Calculated properties

Q: What does r2SCAN+rVV10 give for CdBa$_{5}$Sb$_{2}$ in I4/mcm?
A: The magnetic moment is 0.07 μB per atom.

Q: What does r²SCAN give for In$_{2}$Zn$_{3}$Te$_{6}$ in R3?
A: The electron effective mass is 0.17 electron masses.

Q: What does phonons alone in r2SCAN, at 300 K give for Pd$_{2}$Li$_{3}$ in R$\bar{3}$m?
A: The mean free path of electrons at 300 K in r2SCAN is 33.8 nm.

Q: What does r²SCAN give for Be$_{2}$CuTlTe$_{4}$ in I$\bar{4}$2m?
A: The volume is 26.8 Å³ per atom.